DFT results

Formula, Space group, System, Theory, Remark, Result, measured
elementary step Zr(CH3CH(CH2)CH3)Br3* → ZrBr3* + CH3CH(CH2)CH3* on Al-terminated D0_23 ZrAl3(110), -, -, harmonic transition-state theory on optB88-vdW//rev-vdW-DF2, the same calculation in rev-vdW-DF2 missed its lab check on barriers, "log10(k1/s⁻¹), forward step, T = 200 °C 8.5; log10(k1/s⁻¹), forward step, T = 300 °C 9.4; log10(k1/s⁻¹), forward step, T = 400 °C 10.0; log₁₀(k_−1/s⁻¹), reverse step, per site with θ = 1 for each reacting adsorbate, T = 300 °C 10.8", -
amorphous phase of LaAlO3, -, "reaction Al-O + CH3OH → Al-OCH3 + H-O of one molecule with one Al-O bond, at a 1.72 Å scissile bond chosen as representative, where the attacked aluminum has 4 O ligands and the leaving oxygen binds 1 Al and 2 La at 127° and 127° to the bond", PBE0-D3(BJ) on r²SCAN+rVV10 geometries, a learned potential made the glass; the molecule splits at another bond first; the attacked bond doesn't fully break, calculated cell bandgap at the Γ point after the reaction 6.05 eV, -
vacancy on the Si site near the SiO2-on-4H-SiC(11-20) interface, -, "site coordinated to 4 C in the 4H-SiC layer, at a distance of 3.8 Å from interface 1", HISS, one site in one model; a metastable level in HSE06; the defect moves or rebonds away from this site; the same calculation in HSE06 missed its lab check, "Et − Ev (+1/-1), 4H-SiC 2.25 eV", -
Ti2AlN, P63/mmc, "antimony diffusion via vacancies, replacing aluminum, with an aluminum-site vacancy as its partner", optB86b-vdW on r²SCAN geometries, not checked against measurements; activation energies built on it missed their lab check, "in-plane migration barrier, (001) plane 0.77 eV; maximum saddle-point energy of the dopant-moving jumps, with the lowest dopant–vacancy pair as zero 0.52 eV", -
bond scission in Si3H8* giving SiH3SiH2SiH2* + H* on Si-terminated tetragonal WSi2(112) after adsorption of an additional 14.5 Si atoms nm⁻², -, simulation cell of 1.24 nm² in the surface plane, harmonic transition-state theory on optB88-vdW//rev-vdW-DF2, "the same calculation in rev-vdW-DF2 missed its lab check on clean surfaces' barriers; the barrier may be far too high, as the path may not begin at the reactant's lowest pose; the search may have missed a lower arrangement of the layer", log10 of the reactive sticking probability at 300 °C -2.9, -
monoclinic HfO2, P21/c, "Ba on Hf's site next to Ti on Hf's site, charge -1, spin 1/2, about C1 symmetry, nucleus: O with 1 Ti at 1.85 Å, 1 O at 2.04 Å, 1 Hf at 2.12 Å and 1 Ba at 2.51 Å, 2.04 Å from the atom with the most spin", PBEsol on HSE06 geometries, this charge is never the stable one, a_iso(¹⁷O) -53.1 MHz; ¹⁷O dipolar hyperfine coupling T (A∥ = a_iso + 2T) -54.7 MHz; oxygen-17 quadrupole coupling constant (QCC) -4.66 MHz; Voronoi atomic spin population ρ 0.346 electrons, -
non-crystalline In–Ga–Zn oxide with [In]:[Ga]:[Zn] = 1:3:6, -, "O atom (bonded to 2 Ga and 1 Zn; 3.59 Å from the defect) at an O vacancy (charge 0; the missing O was bonded to 1 Ga and 3 Zn; nearest metals Ga at 1.6 Å, Zn at 1.6 Å, Zn at 2.1 Å, Zn at 2.4 Å and Ga at 3.4 Å)", LAK on r²SCAN geometries, such values missed their lab check; a learned potential made the glass, C_Q(¹⁷O) 3.67 MHz, -
dissociative step Si2Cl6* → 2 SiCl3* on the Si-terminated NbSi2(10-12) slab precovered to 3.9 Si nm⁻², -, simulation cell of 1.53 nm² in the surface plane, r²SCAN+rVV10//rev-vdW-DF2, the same calculation in rev-vdW-DF2 missed its lab check on clean surfaces' barriers; the search may have missed a lower arrangement of the layer; DFT didn't follow the whole path, barrier height from the adsorbed reactant to the transition state 0.48 eV; energy of the activated complex relative to the reactant in the gas phase -0.13 eV, -
a-InZnO (In:Zn = 1:5), -, "Zn atom (bonded to 4 O; 2.82 Å from the defect) at an O vacancy holding one H (charge +1; as H on metal; the missing O was bonded to 1 In and 3 Zn; nearest metals Zn at 2.1 Å, Zn at 2.2 Å, Zn at 2.4 Å, In at 2.4 Å and Zn at 3.1 Å)", HSE06 on r²SCAN geometries, "such values missed their lab check; a learned potential made the glass; the sign means little, as η is near 1", QCC C_Q for Zn-67 -17.5 MHz, -
Mo, Im-3m, "ordered alloy with In on 1 of 16 Mo sites, neutral Mo15In cell of symmetry Pm-3m, in tension along [100], other stresses relaxed", DFT-r2SCAN, -, true stress at 12.5% tensile strain 23.7 GPa; true stress at 15% tensile strain 23.1 GPa, -
metal-ferroelectric-metal stack of (111)-oriented Pca2_1 Hf0.5Zr0.5O2 and Pt(111) electrodes at zero bias, -, "6 cation planes thick, ordered alloy, fcc Pt strained to fit the film, abrupt single-domain model, polarization counted from cubic fluorite, with La in place of all the outermost cations and 1/2 O removed for each outermost cation at its top interface, polarized away from the top interface", LDA on r²SCAN+rVV10 geometries, the same calculation in HSE06 missed its lab check, EC − EF at the interface that the polarisation points away from 2.95 eV; n-type SBH (polarization into the interface) 1.99 eV; depth of the valence-band maximum below the electrode Fermi level (P away from the interface) 0.92 eV; p-type SBH (polarization into the interface) 1.89 eV, -
uncovered Ge(100)-p(2×2) with buckled surface dimers, -, "reaction Ti(NMe2)4 → Ti(NMe2)3* + NMe2* (dissociative adsorption), 1.28 nm² slab cell", RPBE//r²SCAN+rVV10, r2SCAN+rVV10 missed its lab check on barriers; a higher saddle may lie on the way; a more strongly bound state lies off this path; the saddle covers only a later part of the step, energy barrier measured from the adsorbed state 0.15 eV; energetic span of the reaction path (largest rise from any state to a later one) 0.69 eV, -
non-crystalline In–Ga–Zn oxide with [In]:[Ga]:[Zn] = 5:1:3, -, "Zn atom (bonded to 4 O; 2.57 Å from the defect) at an O vacancy holding two H (charge +2; as one H on metal and a hydroxyl; the missing O was bonded to 2 In, 1 Ga and 1 Zn; nearest metals In at 2.2 Å, Zn at 2.2 Å, In at 2.3 Å, Ga at 2.3 Å and In at 3.4 Å)", DFT-r2SCAN, such values missed their lab check; a learned potential made the glass, QCC C_Q for Zn-67 -13.9 MHz; ηQ 0.69, -
Pt, Fm-3m, "(112) face, vicinal to (111), no surface reconstruction", r²SCAN+rVV10 on rescaled PBEsol geometries, not checked against measurements, vacuum work function 5.68 eV, Pt (Fm-3m): work function 5.3 eV (electrode metal)
HfZrO4, Pc, "Sr on Hf's site, polar orthorhombic phase, Hf and Zr in alternate (001) planes, charge -1, spin 1/2, about C1 symmetry, nucleus: O with 1 O at 2.08 Å, 2 Zr at 2.19 to 2.35 Å and 2 Hf at 2.20 to 2.25 Å, 2.08 Å from the atom with the most spin", DD-PBE0 on HSE06 geometries, this charge is never the stable one, a_iso(¹⁷O) -70.8 MHz; ¹⁷O dipolar hyperfine coupling T (A∥ = a_iso + 2T) -59.0 MHz; oxygen-17 quadrupole coupling constant (QCC) -5.49 MHz; Voronoi atomic spin population ρ 0.358 electrons, -
bare Cu(100), -, "Co atom (in C6H5CoO; bonded to 6 C, and to 4 Cu of the surface) of the adsorbed product of the step CoCp(CO)2 → Co(C5H5)(CO)* + CO*, coverage 0.99 per nm²", RPBE ΔSCF on r²SCAN+rVV10 geometries, "its lab check passed, but had no case like this; its calibration, in a metal, may not carry over; the product may have lower forms; less sure for a transition metal in a compound", BE(Co 2p3/2) relative to the Fermi edge with single-line experimental calibration 778.72 eV, -